First-principles data

crystal & space group & system & method & remark & defect formation energy [eV] \\
\hline
tetragonal CaRhGeSi2 & I4mm, no. 107 & neutral Ge vacancy defect (Vac_Ge), 25-atom host supercell, chemical potentials taken from the elemental phases & PET-MAD-S 1.6 (machine-learned potential) & - & 1.7 \\
orthorhombic Cd8S5SeTe2 & Pmm2, no. 25 & neutral Se on the Te site (Se_Te), 32-atom host supercell, chemical potentials taken from the elemental phases & r²SCAN & - & -0.5 \\
BeCu2I4 & I-42m & neutral I interstitial, 35-atom cell, from the pure elements & PET-OMat-S+D3(BJ) (machine-learned potential) & - & 1.6 \\
Mn3Fe6CoPt2 & Pmm2 & neutral Mn vacancy (site 1 of 3), 48-atom cell, from the pure elements & r²SCAN & doubtful: it includes the strain energy of another functional's geometry & 0.4 \\
tetragonal intermetallic Hf2RhAu3 & P4mm, no. 99 & neutral Au vacancy defect (Vac_Au) (next to 1 Au, 5 Hf and 4 Rh), 24-atom host supercell, chemical potentials taken from the elemental phases & optB88-vdW & doubtful: it includes the strain energy of another functional's geometry & 1.8 \\
tetragonal intermetallic U2Ir2Sn & P4/mbm, no. 127 & neutral Sn vacancy defect (Vac_Sn), 30-atom host supercell, chemical potentials taken from the elemental phases & rVV10 & doubtful: it includes the strain energy of another functional's geometry & 2.5 \\
rhombohedral strontium nickel vanadium oxide (SrNi2V2O8) & R-3, no. 148 & neutral Ni vacancy defect (Va_Ni), 52-atom host supercell, chemical potentials taken from the elemental phases & GGA-PBEsol & - & 1.8 \\
orthorhombic intermetallic PtNi2CuAl4 & Pmmm, no. 47 & neutral Cu on the Al site (Cu_Al), 32-atom host supercell, chemical potentials taken from the elemental phases & r²SCAN & - & 0.9 \\